Computed values

Formula  Symmetry  Method  Result
Ba3IrO5  No. 71  r²SCAN  ρ 7.57 g/cc; decomposition energy (negative if stable) 21 meV per atom; cohesive energy of the solid 5.32 eV per atom; electronic density of states at the Fermi level N(EF) 0.24 per eV per atom
Mg3SbN  Pm-3m  r2SCAN+rVV10  ρ 4.26 g/cc; decomposition energy (negative if stable) -57 meV per atom; cohesive energy of the solid 3.39 eV per atom
YMn7O12  No. 204  r2SCAN+U  ρ 5.38 g/cc; decomposition energy (negative if stable) 49 meV per atom; electronic density of states at the Fermi level N(EF) 0.15 per eV per atom
K2CaBr4  No. 55  r²SCAN  ρ 2.99 g/cc; decomposition energy (negative if stable) -2 meV per atom; cohesive energy of the solid 3.45 eV per atom
LaPt6B2  No. 166  r²SCAN  ρ 15.57 g/cc; decomposition energy (negative if stable) 28 meV per atom; cohesive energy of the solid 6.33 eV per atom; electronic density of states at the Fermi level N(EF) 0.34 per eV per atom
InMo3Se3  No. 176  r²SCAN  ρ 6.67 g/cc; decomposition energy (negative if stable) -4 meV per atom; cohesive energy of the solid 4.36 eV per atom
Sc4SbTe4  No. 12  r²SCAN  ρ 5.34 g/cc; decomposition energy (negative if stable) 8 meV per atom; cohesive energy of the solid 4.44 eV per atom; electronic density of states at the Fermi level N(EF) 0.31 per eV per atom
Ti5FeSb2  No. 140  r²SCAN  ρ 6.43 g/cc; decomposition energy (negative if stable) 31 meV per atom; cohesive energy of the solid 4.59 eV per atom; electronic density of states at the Fermi level N(EF) 0.92 per eV per atom